compound  space group  method  remark  formation energy [eV/atom]
chromium tungsten osmium sulfide (Cr₃W₃Os₂S₈)  P1, triclinic  HSE06 hybrid DFT  -  -0.15
BaMgAuAg  R3m  OFR2  doubtful: it includes the strain energy of another functional's geometry  -0.45
intermetallic Au₃Ag₂  P4/m, tetragonal  r2SCAN+D3(BJ)+SOC  doubtful: it includes the strain energy of another functional's geometry  -0.07
magnesium yttrium telluride (MgY₂Te₄)  C2/m, monoclinic  PET-OMat-S (machine-learned potential)  -  -1.27
francium gallium sulfide (FrGaS₂)  C2/c, monoclinic  HSE06 hybrid DFT  -  -1.14
copper nickel telluride (Cu₃NiTe₄)  P4̄3m, cubic  AM05  -  0.14
VP₂S₆  R3, rhombohedral  PET-OMat-S+D3(BJ) (machine-learned potential)  -  -0.47
Pt₄S₃Se₃Te₂  Cm, monoclinic  r2SCAN+D3(BJ)  -  -0.42
magnesium copper phosphide (MgCuP)  P4/nmm, tetragonal  TPSS  -  -0.45
intermetallic La₃Pd₆Zn₂Al  P3̄m1, trigonal  HSE06 hybrid DFT  doubtful: it includes the strain energy of another functional's geometry  -0.86
intermetallic RuPb₂  I4/mcm, tetragonal  BLYP  -  0.33
lutetium scandium zinc silicide (Lu₅ScZn₅Si)  Cmm2, orthorhombic  r2SCAN meta-GGA  -  -0.43
ZnCPN  Fdd2  GGA-PBEsol  -  0.24
vanadium monoselenide  Pnma, orthorhombic  r2SCAN meta-GGA  -  -0.68
intermetallic Y₄Co₂In₃Ga  Cm, monoclinic  GGA-PBEsol  -  -0.44
ordered In₀.₆Ga₀.₄P  I4̄m2, tetragonal  HSE06 hybrid DFT  -  -0.37